Computed values

MACE-MPA-0 (machine-learned potential) run on La4Al3Ga in Cm finished: volume = 29.1 Å³ per atom
hybrid DFT (HSE06) run on monoclinic NaLiZnSiSe4 in Pc, monoclinic finished: volume = 25.1 Å³ per atom
DFT (r2SCAN) run on AlNb4 in I4/m, on the lattice of AlW4 finished: density of states within about 0.2 eV of the Fermi level = 0.956 states/eV per atom
DFT-PBEsol run on cubic Co3Rh in Pm-3m, cubic, constrained to the Ir3Rh lattice finished: density of states within about 0.2 eV of the Fermi level = 1.414 states/eV per atom, mean Fermi velocity = 2.843 10⁵ m/s, spin polarisation near the Fermi level = -67.40 %, largest spin moment on one atom = 2.003 μB
revTPSS run on tetragonal TiMo3 in P4/mmm, tetragonal finished: density of states within about 0.2 eV of the Fermi level = 0.796 states/eV per atom, mean Fermi velocity = 5.506 10⁵ m/s
DFT (r2SCAN) run on hexagonal MoPd3 in P63/mmc, hexagonal finished: volume = 14.9 Å³ per atom
DFT (r2SCAN) run on Si2C3 in I-4m2, at 2.5 GPa finished: lattice constant a = 2.962 Å, lattice constant c = 21.25 Å, density = 3.285 g/cm³, mean distance to the nearest neighbour = 1.810 Å, shortest distance from Si to its first shell of neighbours = 1.847 Å, longest distance from Si to its first shell of neighbours = 1.853 Å
DFT (r2SCAN) run on tetragonal LaRuGa5 in P4/mmm, tetragonal finished: phonon-limited resistivity at 300 K = 28.7 μΩ cm
PET-OMat-S (machine-learned potential) run on cubic Zr6GaSb in Pm-3, cubic finished: shear modulus (Hill average) = 36.42 GPa, Young's modulus (Hill average) = 96.90 GPa, elastic constant C11 = 168.9 GPa, elastic constant C12 = 58.30 GPa, elastic constant C44 = 27.37 GPa, Poisson's ratio (Hill average) = 0.330
PET-MAD-S 1.6 (machine-learned potential) run on RbCdBiF6 in P312 finished: formation energy = -2.62 eV per atom
DFT (LDA) run on Cu2NiSiSe4 in Fmm2 finished: theoretical band gap = 0.00 eV
hybrid DFT (HSE06) run on trigonal NaCaLaF6 in P3, trigonal finished: theoretical smallest direct gap = 9.669 eV
WC run on Mo2AsP in Pmn21 finished: density of states within about 0.2 eV of the Fermi level = 0.544 states/eV per atom
DFT-PBEsol run on tetragonal ordered Cs0.5K0.5LiSe in P4mm, tetragonal finished: volume = 26.6 Å³ per atom
BEEF-vdW run on rhombohedral GeBi2SeTe3 in R3m, rhombohedral, (11-20) in-plane biaxial strain of +3.6% finished: energy relative to the unstrained cell = 10.78 meV/atom, mean in-plane stress, positive in tension = 1.296 GPa
optB88-vdW run on rhombohedral CaAl2P2 in R-3m, rhombohedral finished: theoretical band gap = 0.27 eV